r²SCAN predicts that ordered Hf0.5Zr0.5Si (space group Amm2) has an electrons per atom (filled shells, Hf 5d) of 3.3, a band centre from the Fermi level (filled shells, Hf 5d) of -2.70 eV, an electrons per atom (filled shells, Zr 4d) of 3.3, a band centre from the Fermi level (filled shells, Zr 4d) of -2.58 eV, an electrons per atom (filled shells, Si 3p) of 2.9 and a band centre from the Fermi level (filled shells, Si 3p) of -4.13 eV.
r2SCAN+rVV10 gives Cs2NaRhBr6 (space group P-3m1) an electrons per atom (filled shells, Cs 5p) of 6.0, a band centre from the valence band top (filled shells, Cs 5p) of -7.06 eV, an electrons per atom (filled shells, Rh 4d) of 7.8, a band centre from the valence band top (filled shells, Rh 4d) of -1.79 eV, an electrons per atom (filled shells, Br 4p) of 5.5 and a band centre from the valence band top (filled shells, Br 4p) of -1.87 eV.
r²SCAN gives Ba2GaSi (space group P21/m) an electrons per atom (filled shells, Ba 5p) of 6.0, a band centre from the Fermi level (filled shells, Ba 5p) of -14.03 eV, an electrons per atom (filled shells, Ga 4s) of 1.4, a band centre from the Fermi level (filled shells, Ga 4s) of -5.85 eV, an electrons per atom (filled shells, Ga 4p) of 2.8 and a band centre from the Fermi level (filled shells, Ga 4p) of -1.85 eV.
r²SCAN predicts that Cs2TlGa3F12 (space group R-3m) has an electrons per atom (filled shells, Cs 5p) of 5.9, a band centre from the valence band top (filled shells, Cs 5p) of -5.81 eV, an electrons per atom (filled shells, Tl 6s) of 1.9, a band centre from the valence band top (filled shells, Tl 6s) of -1.48 eV, an electrons per atom (filled shells, Tl 6p) of 0.4 and a band centre from the valence band top (filled shells, Tl 6p) of -3.16 eV.
r²SCAN gives V4GeC2As (space group P-6m2) an electrons per atom (filled shells, C 2p) of 3.3, a band centre from the Fermi level (filled shells, C 2p) of -4.68 eV, an electrons per atom (filled shells, As 4s) of 1.6, a band centre from the Fermi level (filled shells, As 4s) of -12.13 eV, an electrons per atom (filled shells, As 4p) of 3.6 and a band centre from the Fermi level (filled shells, As 4p) of -4.47 eV.
r²SCAN predicts that SrPt2SnSb (space group P21/m) has an electrons per atom (filled shells, Sb 5s) of 1.7, a band centre from the Fermi level (filled shells, Sb 5s) of -9.87 eV, an electrons per atom (filled shells, Sb 5p) of 3.6 and a band centre from the Fermi level (filled shells, Sb 5p) of -3.88 eV.
r2SCAN+rVV10 gives LiPbCeSe3 (space group P21/m) an electrons per atom (filled shells, Se 4p) of 4.7 and a band centre from the valence band top (filled shells, Se 4p) of -2.57 eV.
r2SCAN+rVV10 gives C30H34Co2N4O8 (space group P-1) an electrons per atom (filled shells, C 2p) of 2.7, a band centre from the valence band top (filled shells, C 2p) of -5.68 eV, an electrons per atom (filled shells, O 2p) of 4.7 and a band centre from the valence band top (filled shells, O 2p) of -4.57 eV.